DFT-LDA gives a freestanding sheet of S4SnZr an ionization potential of 6.63 eV.
HSE03 gives a freestanding sheet of ordered GeSe0.5Te0.5 an ionization potential of 4.39 eV.
HSE06@PBE predicts that a freestanding sheet of tungsten(IV) selenide (WSe2) has an ionization potential of 5.26 eV.
HSE06@PBE predicts that a sheet of NbOBrI has an ionization potential of 5.60 eV.
SCAN predicts that a freestanding sheet of BrGe2P (+2.4% uniaxial strain along the shortest lattice vector) has an ionization potential of 5.75 eV.
r2SCAN meta-GGA gives a freestanding sheet of HfSTe (ε_biax = -1.2% in plane) an ionization potential of 4.74 eV.
r2SCAN meta-GGA gives a freestanding sheet of AsI6Sb an ionization potential of 6.30 eV.
SCAN gives a freestanding sheet of BiS3Sb (remark: doubtful) an ionization potential of 6.24 eV.
r2SCAN meta-GGA gives a sheet of Bi2S3 (+1% biaxial strain in its plane) an ionization potential of 6.69 eV.
PBE+D3(BJ) predicts that a sheet of CdSnBr6 (on the lattice of ZnSnBr6) has an ionization potential of 6.70 eV.
DFT (PBE) gives a sheet of SnS2 (on the lattice of PtS2) an ionization potential of 6.50 eV.
DFT (PBEsol) gives a freestanding sheet of ordered MoTe1.5S0.5 (remark: doubtful) an ionization potential of 4.74 eV.
DFT (PBE) gives a freestanding sheet of Ge2S5SbSc (-2% uniaxial strain along the shortest lattice vector) (remark: doubtful) an ionization potential of 6.39 eV.
DFT (PBEsol) gives a freestanding sheet of Hf2S6Ti (ε_biax = -0.5% in plane) an ionization potential of 6.05 eV.
DFT-LDA predicts that a freestanding sheet of BiSbSnTe4 (uniaxially strained in-plane by +3%, normal to a shortest lattice vector) has an ionization potential of 5.32 eV.
HSE06@PBE gives a freestanding sheet of gallium monosulfide (GaS) (uniaxially strained in-plane by +1.6%, normal to a shortest lattice vector) an ionization potential of 6.73 eV.
DFT (PBEsol) gives a sheet of BiSbSe3 (+1.2% biaxial strain in its plane) an ionization potential of 5.60 eV.
PW91 predicts that a freestanding sheet of ordered InTe0.5Se0.5 (remark: doubtful) has an ionization potential of 5.41 eV.
r2SCAN meta-GGA predicts that a freestanding sheet of ordered Hf0.75Ti0.25S2 (ε_biax = +1% in plane) has an ionization potential of 6.66 eV.
DFT (PBE) gives a freestanding sheet of InSbSeTe2 (same cell size and shape as BiSbSeTe2) (remark: doubtful) an ionization potential of 5.46 eV.
DFT (PBEsol) predicts that a sheet of GeSe (+0.5% biaxial strain in its plane) has an ionization potential of 4.36 eV.
DFT-LDA predicts that a freestanding sheet of elemental phosphorus (P) has an ionization potential of 5.20 eV.
r2SCAN meta-GGA gives a freestanding sheet of ordered SnS0.5Se0.5 (remark: doubtful) an ionization potential of 4.58 eV.
r2SCAN meta-GGA gives a sheet of Sb2Se2Te an ionization potential of 5.67 eV.
HSE06 hybrid DFT gives a freestanding sheet of HfSe6SnZr an ionization potential of 6.38 eV.
HSE06+D3(BJ) gives a freestanding sheet of bismuth telluride chloride (BiTeCl) (-1.6% uniaxial strain along the shortest lattice vector) (remark: doubtful) an ionization potential of 6.23 eV.
HSE06 hybrid DFT predicts that a freestanding sheet of molybdenum trisulphide (MoS3) (ε_biax = +0.5% in plane) has an ionization potential of 6.61 eV.
HSE06@PBE predicts that a freestanding sheet of ordered W0.5Mo0.5Te2 (ε_biax = +2.4% in plane) has an ionization potential of 4.99 eV.
DFT (PBEsol) gives a freestanding sheet of arsenic(III) selenide (As2Se3) (+1.6% uniaxial strain along the shortest lattice vector) an ionization potential of 5.27 eV.
DFT (PBE) predicts that a freestanding sheet of ordered WSe0.5Te1.5 (uniaxially strained in-plane by +1.5%, normal to a shortest lattice vector) (remark: doubtful) has an ionization potential of 4.65 eV.
DFT-LDA predicts that a sheet of Ga3Te2Se (+4.5% biaxial strain in its plane) (remark: doubtful) has an ionization potential of 5.37 eV.
PBE+D3(BJ) predicts that a freestanding sheet of MgO2Sn (remark: doubtful) has an ionization potential of 3.73 eV.